Simulation summary

According to r2SCAN, cubic Li3AlN2 (lithium aluminum nitride) (#206) has an elastic constant C11 of 291 GPa, an elastic constant C12 of 22.9 GPa and an elastic constant C44 of 96.2 GPa.
At the r2SCAN level, tetragonal VIrPt2 (#123) shows a V magnetic moment of 1.36 μ_B, an Ir magnetic moment of -0.31 μ_B and a Pt magnetic moment of -0.11 μ_B.